Computed values

Crystal	System	Method	Remark	Result
Si(100)-(2×1):H with one H on each dimer atom	etch step (*Si)2SiF2 + H2O2(g) → (*Si)SiF2(OH) + *Si(OH) (H2O2 breaking the Si-Si back bond; once the site has reacted with 1 HF), 1.18 nm² cell	r2SCAN+rVV10	-	length of the new Si-O bond in the product (shorter of two) 1.66 Å; length of the new Si-O bond in the product (longer of two) 1.73 Å
amorphous SiO2 with 4.1 OH per nm²	reaction O-H* + Si(nPr)(OMe)3 → O-Si(OMe)3* + C3H8 (first ligand exchange), 1.45 nm² cell	r2SCAN+rVV10	one patch of a glass that a learned potential made	Si-O bond length of the newly formed bond in the product 1.61 angstrom